Crystal; Space group; Theory; ε′(633 nm); Imaginary part of the dielectric constant at a wavelength of 633 nm
LaYAuSi₃; Fmmm, No. 69; r2SCAN meta-GGA; 6.2; 22
Ag₇Zn₃; C2/m, No. 12; r2SCAN meta-GGA; -17; 4.0